orthorhombic Ba4ZrSnO8 (space group Cmmm) by rigid-ion Morse (force field) => compression modulus 105 GPa
tetragonal In3AuSb4 (space group I-42m) by WC => V/N 34 A^3/atom
tetragonal Cu2ZnSnSe2S2 (space group P-421m), 2 + 2 superlattice by PET-OMAD-S (machine-learned potential) => V/N 21 A^3/atom
rhombohedral CsNa2BiBr6 (space group R3) by r²SCAN (remark: without LO-TO splitting) => ω_max(Γ) 168 cm⁻¹
tetragonal Rb2KTeH (space group P4/mmm) by LDA => hole eff. mass (directional harmonic avg.) 0.621 m₀
monoclinic Ag2Ga2GeO6 (space group C2/m) by r²SCAN => formation energy -1.5 eV/atom
MgCd2S3 (space group P-3m1) by HSE06 => theoretical energy gap 1.9 eV
trigonal Ni2In3 (space group P-3m1) by PBEsol+DMFT => largest long-lived d-shell local moment in the paramagnetic state 0.033 μ_B, max. d-shell μ_inst 0.953 μ_B, m*/m_band 1.215
Cu2Sb-type MnAlGe (space group P4/nmm), at 10 GPa by r²SCAN => magnetization M 0.7 μB/atom [experimental value: MnAlGe (Cu2Sb type, P4/nmm) at ambient pressure: saturation moment per atom 0.567 μB (spontaneous moment)]
orthorhombic NbWSbP (space group Imm2), on the lattice of NbWAsP by TM => electronic density of states near the Fermi level (within about 0.2 eV) 0.372 states/eV per atom, Fermi velocity averaged over the Fermi surface 5.178 10⁵ m/s
HfTa2W3 (space group Amm2) by WC => electronic density of states near the Fermi level (within about 0.2 eV) 0.897 states/eV per atom
rhombohedral TlAsS2 (space group R3m) by LDA => wavenumber of the lowest-lying optical phonon at the Brillouin zone centre (negative if imaginary) 53.72 cm⁻¹
Mg4Au2In (space group R-3m) by PET-MAD-S 1.6 (machine-learned potential) => formation energy -0.4 eV/atom
orthorhombic K3H2F (space group Immm), at 1.5 GPa by r²SCAN => cell parameter a 3.817 Å, b-axis lattice constant 5.387 Å, c-axis lattice parameter 11.47 Å, density 1.948 g/cc, average nearest-neighbour interatomic distance 2.670 Å, shortest center-to-vertex distance in the K coordination polyhedron 2.645 Å
cubic Mn3Ru (space group Pm-3m) by LDA (remark: doubtful) => electronic density of states near the Fermi level (within about 0.2 eV) 1.478 states/eV per atom, Fermi velocity averaged over the Fermi surface 3.565 10⁵ m/s
monoclinic CsCl2 (space group C2/m) by GGA-PBEsol => V/N 38 A^3/atom
rhombohedral BeCdZn2S4 (space group R3m) by PBEsol+U => hole eff. mass (directional harmonic avg.) 0.577 m₀
Cu2GaAlO2Se2 (space group C2) by r²SCAN => formation energy -1.1 eV/atom
SrZn2Bi2 (space group P-3m1) by HSE06 => wavenumber of the lowest-lying optical phonon at the Brillouin zone centre (negative if imaginary) 31.89 cm⁻¹
orthorhombic BaCdAu2Zn (space group F222) by vdW-DF-C09 => V/N 24 A^3/atom
rhombohedral GeSi6C (space group R3m), at 15 GPa by r²SCAN (remark: without LO-TO splitting) => ω_max(Γ) 816 cm⁻¹
orthorhombic B5N3P2 (space group Imm2) by mBEEF => hole eff. mass (directional harmonic avg.) 0.363 m₀, 50th-percentile optical transition energy 8.149 eV
rhombohedral CdZn4S4Te (space group R3m) by GGA-PBEsol => wavenumber of the lowest-lying optical phonon at the Brillouin zone centre (negative if imaginary) 32.57 cm⁻¹, lattice thermal conductivity perpendicular to the c axis at room temperature 9.974 W m⁻¹ K⁻¹
hexagonal RbZnSb (space group P63/mmc) by GGA-PBEsol => V/N 32 A^3/atom